First-principles data

When V2NbMoTe8 (space group Pmm2) is calculated with r²SCAN+rVV10 (remark: doubtful: the cells may be in different spin or electronic states, so their differences needn't come from the stated change), the spin polarisation near the Fermi level is 9.88 %.